{"formula": "NH₃ on unpassivated, bare Re(0001)", "case": "coverage 0.95 per nm², intact", "xc": "RPBE", "shortest N_ads–Re_surf bond distance [angstrom]": 2.32}